DFT results

Within r2SCAN, Co1 Pt5(110) (space group P4/mmm) (7.7 Å thin film) is found to have a DOS near E_F (about ±0.2 eV) of 1.043 states/eV per atom, a spin polarisation near the Fermi level of -14.45 % and a maximum spin magnetic moment on a single atom of 2.284 Bohr magnetons.
Within HSE06, the (11-20) surface of CoNi5 (space group P-6m2) (3.7 Å film) (remark: doubtful: the run may have ended in a false, metastable or unconverged electronic or spin state) is found to have a DOS near E_F (about ±0.2 eV) of 0.232 states/eV per atom, a spin polarisation near the Fermi level of 12.06 % and a maximum spin magnetic moment on a single atom of 2.248 Bohr magnetons.
The (010) surface of La3Pd3Ge (space group Imm2) (10.8 Å film) was studied in PBEsol, where its DOS near E_F (about ±0.2 eV) equals 0.674 states/eV per atom.
Within MS-B86bl, B2 C1 Y1(100) (space group Pbam) (13.4 Å thin film) is found to have a DOS near E_F (about ±0.2 eV) of 0.181 states/eV per atom.
Within rev-vdW-DF2, the (001) surface of FeAs4 (space group C2/m) (4.6 Å film) is found to have a DOS near E_F (about ±0.2 eV) of 0.571 states/eV per atom, a spin polarisation near the Fermi level of -42.53 % and a maximum spin magnetic moment on a single atom of 0.878 Bohr magnetons.
Within LDA, the (010) surface of Au3In2Bi (space group Cmcm) (7.7 Å film) is found to have a DOS near E_F (about ±0.2 eV) of 0.542 states/eV per atom.
Within r2SCAN, a (111) thin film of In3 Yb1 (about 8 Å thick, with gallium in place of the outermost indium) (remark: doubtful) is found to have a DOS near E_F (about ±0.2 eV) of 0.926 states/eV per atom.
Within LDA, Co2 Fe3 Ni1(11-20) (space group P3m1) (7.3 Å thin film) (remark: not the ground state) is found to have a DOS near E_F (about ±0.2 eV) of 1.287 states/eV per atom, a spin polarisation near the Fermi level of -44.28 % and a maximum spin magnetic moment on a single atom of 2.982 Bohr magnetons.
C1 Hf1 N2 Zr2 (space group I4/mmm) was studied in r2SCAN+rVV10, where its DOS near E_F (about ±0.2 eV) equals 0.251 states/eV per atom.
Within PBEsol, the (100) surface of FeNi5Ga2 (space group I4/mmm) (9.2 Å film) is found to have a DOS near E_F (about ±0.2 eV) of 0.795 states/eV per atom and a maximum spin magnetic moment on a single atom of 3.069 Bohr magnetons.
Ni1 Ru1 Sc1 Si2 (space group I-4m2) was studied in PBEsol, where its DOS near E_F (about ±0.2 eV) equals 0.467 states/eV per atom, its G_Hill equals 83.97 GPa, its E_Hill equals 216.4 GPa, its elastic constant C11 equals 253.3 GPa, its elastic constant C12 equals 140.3 GPa and its elastic constant C13 equals 112.2 GPa.
The (101) surface of Sc5RhPd4 (space group P4/mmm) (12.8 Å film) was studied in PBEsol (remark: doubtful: the k-mesh, or the interpolation on it, may be too coarse), where its DOS near E_F (about ±0.2 eV) equals 0.608 states/eV per atom.